crystal; space group; functional; result
monoclinic RbTiVS4; Cm; HSE06; computed smallest direct band-gap energy E_g,dir 1.14 eV
GaCrRhO6; P42nm; HSE06; computed smallest direct band-gap energy E_g,dir 0.40 eV
cubic ScCoRuSi; F-43m; HSE06; "computed smallest direct band-gap energy E_g,dir 0.15 eV; computed SOC-corrected band gap 0.09 eV; computed lowest direct bandgap including spin-orbit interaction 0.09 eV"
monoclinic In3HfF7; Cm; r2SCAN; "computed smallest direct band-gap energy E_g,dir 3.11 eV; computed SOC-corrected band gap 2.64 eV"
C2H16N2Na4O16P4Zn; P-1; HSE06; "computed smallest direct band-gap energy E_g,dir 6.75 eV; computed SOC-corrected band gap 6.65 eV"
Sr2SeCl2; R-3m; HSE06; "computed smallest direct band-gap energy E_g,dir 4.74 eV; computed SOC-corrected band gap 4.32 eV; computed lowest direct bandgap including spin-orbit interaction 4.61 eV"
orthorhombic ZnAlCrO4; Imma; HSE06; computed smallest direct band-gap energy E_g,dir 5.13 eV
cubic SiN2; Pa-3; HSE06; "computed smallest direct band-gap energy E_g,dir 7.33 eV; computed SOC-corrected band gap 6.73 eV"